At the DFT-r2SCAN level, an O atom (bonded to 2 In and 1 Ga; 3.81 Å from the defect) at an O vacancy with one H 2.3 Å away (charge +1; as H on metal; the missing O was bonded to 1 In, 1 Ga and 1 Zn; the metals nearest to the vacant site are In at 2.1 Å, Zn at 2.4 Å, Ga at 3.3 Å, In at 3.5 Å and Zn at 3.7 Å) in amorphous InGaZnO4 of low density (5.24 g/cm³) (remark: not checked against measurements; a learned potential made the glass; includes a lasting rearrangement of the glass; without the cell's charged background, about 0.2 eV higher per unit of positive charge; with the core hole its sign may differ) shows an initial-state ΔBE(O 1s) vs. the O mean in the defect-free film of -0.38 eV and a change in the atom's initial-state O 1s binding energy on introducing the defect of 0.05 eV.

At the DFT-r2SCAN level, an O atom (bonded to 3 In and 1 Zn; 3.58 Å from the defect) at interstitial H (charge +1; as a hydroxyl; nearest metals In at 2.5 Å, In at 2.6 Å, In at 2.6 Å, In at 2.7 Å and Ga at 2.8 Å) in In-Ga-Zn oxide (amorphous, 4:1:1 metal atomic ratio) (remark: not checked against measurements; a learned potential made the glass; without the cell's charged background, about 0.2 eV higher per unit of positive charge; with the core hole its sign may differ) shows an initial-state ΔBE(O 1s) vs. the O mean in the defect-free film of -0.20 eV and a change in the atom's initial-state O 1s binding energy on introducing the defect of -0.04 eV.

At the DFT-r2SCAN level, an O atom (bonded to 1 In and 2 Ga; 3.78 Å from the defect) at an O vacancy (charge +2; the missing O was bonded to 3 Ga; nearest metals Ga at 2.4 Å, Ga at 2.8 Å, Ga at 2.9 Å, Ga at 3.2 Å and Ga at 3.3 Å) in In-Ga-Zn oxide (amorphous, 1:4:1 metal atomic ratio) (remark: not checked against measurements; a learned potential made the glass; includes a lasting rearrangement of the glass; without the cell's charged background, about 0.2 eV higher per unit of positive charge; with the core hole its sign may differ) shows an initial-state ΔBE(O 1s) vs. the O mean in the defect-free film of 0.39 eV and a change in the atom's initial-state O 1s binding energy on introducing the defect of -0.09 eV.

According to DFT-r2SCAN, an O atom (neighbours Ga at 1.91 Å (which has 5 O), In at 2.07 Å (5 O), In at 2.15 Å (7 O)) in amorphous In-Ga-O with In:Ga = 1:2 (pristine, quenched model 3) (remark: not checked against measurements; a learned potential made the glass) has an initial-state ΔBE(O 1s) vs. the O mean in the defect-free film of -0.80 eV.

According to DFT-r2SCAN, an O atom (bonded to 1 In and 3 Ga; 3.38 Å from the defect) at an O vacancy with one H 2.3 Å away (charge -1; as H on metal; the missing O was bonded to 1 In, 2 Ga and 1 Zn; the metals nearest to the vacant site are Ga at 1.6 Å, In at 1.7 Å, Ga at 2.5 Å, Zn at 2.6 Å and In at 3.7 Å) in In-Ga-Zn oxide (amorphous, 1:2:1 metal atomic ratio) (remark: not checked against measurements; a learned potential made the glass; metals trap two of the electrons, and in HSE06 such forms are almost never as stable as charge +1; without the cell's charged background, about 0.2 eV higher per unit of positive charge; with the core hole its sign may differ) has an initial-state ΔBE(O 1s) vs. the O mean in the defect-free film of 0.29 eV and a change in the atom's initial-state O 1s binding energy on introducing the defect of -0.24 eV.

According to DFT-r2SCAN, an O atom (bonded to 3 In and 1 Zn; to 2 In and 2 Zn without the defect; 3.10 Å from the defect) at interstitial H (charge -1; as H on metal; nearest metals Zn at 1.7 Å, In at 1.9 Å, Zn at 2.9 Å, Zn at 3.4 Å and Ga at 3.5 Å) in amorphous In-Ga-Zn oxide (In:Ga:Zn = 2:1:3) (remark: not checked against measurements; a learned potential made the glass; usually not the lowest form at this charge; includes a lasting rearrangement of the glass; without the cell's charged background, about 0.2 eV higher per unit of positive charge; with the core hole its sign may differ) has an initial-state ΔBE(O 1s) vs. the O mean in the defect-free film of -0.47 eV and a change in the atom's initial-state O 1s binding energy on introducing the defect of -0.11 eV.

According to DFT-r2SCAN, an O atom (bonded to 3 In and 1 Zn; 3.97 Å from the defect) at an O vacancy with one H 3.6 Å away (charge -1; as H on metal; the missing O was bonded to 1 In and 3 Zn; the metals nearest to the vacant site are In at 2.0 Å, Zn at 2.1 Å, In at 2.4 Å, In at 2.6 Å and Zn at 3.1 Å) in amorphous In-Zn-O with In:Zn = 1:1 (remark: not checked against measurements; a learned potential made the glass; it may ionize in a larger cell; metals trap two of the electrons, and in HSE06 such forms are almost never as stable as charge +1; without the cell's charged background, about 0.2 eV higher per unit of positive charge; with the core hole its sign may differ) has an initial-state ΔBE(O 1s) vs. the O mean in the defect-free film of 0.23 eV and a change in the atom's initial-state O 1s binding energy on introducing the defect of -0.12 eV.

At the DFT-r2SCAN level, an O atom (bonded to 1 Ga and 2 Zn; 3.78 Å from the defect) at interstitial H (charge -1; as H on metal; nearest metals Zn at 1.6 Å, Zn at 1.7 Å, Zn at 2.7 Å, Zn at 2.9 Å and Zn at 3.0 Å) in amorphous Ga-Zn-O with Ga:Zn = 1:5 (remark: not checked against measurements; a learned potential made the glass; usually not the lowest form at this charge; includes a lasting rearrangement of the glass; without the cell's charged background, about 0.2 eV higher per unit of positive charge; with the core hole its sign may differ) shows an initial-state ΔBE(O 1s) vs. the O mean in the defect-free film of -0.03 eV and a change in the atom's initial-state O 1s binding energy on introducing the defect of 0.11 eV.

According to DFT-r2SCAN, an O atom (bonded to 3 In; 3.71 Å from the defect) at interstitial H (charge -1; as a hydroxyl; nearest metals In at 2.3 Å, Zn at 2.4 Å, In at 2.5 Å, In at 2.7 Å and In at 2.9 Å) in In-Ga-Zn oxide (amorphous, 10:1:1 metal atomic ratio) (remark: not checked against measurements; a learned potential made the glass; it may ionize in a larger cell; metals trap two of the electrons, and in HSE06 such forms are almost never as stable as charge +1; includes a lasting rearrangement of the glass; without the cell's charged background, about 0.2 eV higher per unit of positive charge; with the core hole its sign may differ) has an initial-state ΔBE(O 1s) vs. the O mean in the defect-free film of -0.33 eV and a change in the atom's initial-state O 1s binding energy on introducing the defect of -0.18 eV.

According to DFT-r2SCAN, an O atom (bonded to 3 Ga; 2.25 Å from the defect) at an O vacancy (charge +2; the missing O was bonded to 3 Ga; nearest metals Ga at 1.9 Å, Ga at 2.2 Å, Ga at 2.9 Å, Ga at 3.0 Å and Ga at 3.2 Å) in amorphous form of Ga2O3 (remark: not checked against measurements; a learned potential made the glass; includes a lasting rearrangement of the glass; without the cell's charged background, about 0.2 eV higher per unit of positive charge; with the core hole its sign may differ) has an initial-state ΔBE(O 1s) vs. the O mean in the defect-free film of 0.81 eV and a change in the atom's initial-state O 1s binding energy on introducing the defect of 0.57 eV.

According to DFT-r2SCAN, an O atom (bonded to 3 In and 1 Zn; to 2 In and 2 Zn without the defect; 1.94 Å from the defect) at an O vacancy (charge +2; the missing O was bonded to 3 In and 1 Zn; nearest metals In at 2.0 Å, Zn at 2.4 Å, In at 2.5 Å, In at 2.6 Å and Zn at 3.2 Å) in amorphous In-Zn-O with In:Zn = 2:1 (remark: not checked against measurements; a learned potential made the glass; without the cell's charged background, about 0.2 eV higher per unit of positive charge; with the core hole its sign may differ) has an initial-state ΔBE(O 1s) vs. the O mean in the defect-free film of 0.10 eV and a change in the atom's initial-state O 1s binding energy on introducing the defect of 0.19 eV.

According to DFT-r2SCAN, an O atom (bonded to 2 In, 1 Ga and 1 Zn; 2.64 Å from the defect) at interstitial H (charge -1; as H on metal; nearest metals Ga at 1.6 Å, Ga at 2.3 Å, Ga at 2.5 Å, Ga at 2.7 Å and Ga at 3.0 Å) in In-Ga-Zn oxide (amorphous, 2:3:1 metal atomic ratio) (remark: not checked against measurements; a learned potential made the glass; usually not the lowest form at this charge; without the cell's charged background, about 0.2 eV higher per unit of positive charge; with the core hole its sign may differ) has an initial-state ΔBE(O 1s) vs. the O mean in the defect-free film of 0.07 eV and a change in the atom's initial-state O 1s binding energy on introducing the defect of -0.16 eV.

According to DFT-r2SCAN, an O atom (bonded to 1 Ga and 2 Zn; 3.03 Å from the defect) at an O vacancy holding one H (charge -1; as H on metal; the missing O was bonded to 2 Ga and 1 Zn; nearest metals Ga at 1.9 Å, Zn at 2.1 Å, Ga at 2.6 Å, Zn at 3.0 Å and Zn at 3.1 Å) in amorphous Ga-Zn-O with Ga:Zn = 1:1 (remark: not checked against measurements; a learned potential made the glass; metals trap two of the electrons; without the cell's charged background, about 0.2 eV higher per unit of positive charge; with the core hole its sign may differ) has an initial-state ΔBE(O 1s) vs. the O mean in the defect-free film of -0.80 eV and a change in the atom's initial-state O 1s binding energy on introducing the defect of -0.06 eV.

At the DFT-r2SCAN level, an O atom (bonded to 1 Ga and 3 Zn; 3.54 Å from the defect) at an O vacancy holding two H (charge +2; as one H on metal and a hydroxyl; the missing O was bonded to 1 Ga and 3 Zn; nearest metals Ga at 1.7 Å, Zn at 2.3 Å, Zn at 2.8 Å, Zn at 3.0 Å and Zn at 3.4 Å) in amorphous Ga-Zn oxide (Ga:Zn = 1:2) (remark: not checked against measurements; a learned potential made the glass; without the cell's charged background, about 0.2 eV higher per unit of positive charge; with the core hole its sign may differ) shows an initial-state ΔBE(O 1s) vs. the O mean in the defect-free film of 0.43 eV and a change in the atom's initial-state O 1s binding energy on introducing the defect of 0.13 eV.

At the DFT-r2SCAN level, an O atom (bonded to 3 In; to 4 In without the defect; 3.06 Å from the defect) at an O vacancy holding two H (charge 0; as two H on metals; the missing O was bonded to 4 In; nearest metals In at 2.1 Å, In at 2.2 Å, In at 2.4 Å, In at 2.9 Å and In at 3.9 Å) in amorphous form of In2O3 (remark: not checked against measurements; a learned potential made the glass; with the core hole its sign may differ) shows an initial-state ΔBE(O 1s) vs. the O mean in the defect-free film of 0.08 eV and a change in the atom's initial-state O 1s binding energy on introducing the defect of -0.21 eV.

According to DFT-r2SCAN, an O atom (bonded to 3 Ga and 1 Zn; 3.75 Å from the defect) at interstitial H (charge -1; as a hydroxyl; nearest metals Ga at 2.5 Å, Zn at 2.5 Å, Zn at 2.5 Å, Zn at 2.6 Å and Ga at 2.7 Å) in amorphous Ga-Zn-O with Ga:Zn = 2:1 (remark: not checked against measurements; a learned potential made the glass; metals trap two of the electrons; includes a lasting rearrangement of the glass; without the cell's charged background, about 0.2 eV higher per unit of positive charge; with the core hole its sign may differ) has an initial-state ΔBE(O 1s) vs. the O mean in the defect-free film of 0.29 eV and a change in the atom's initial-state O 1s binding energy on introducing the defect of 0.07 eV.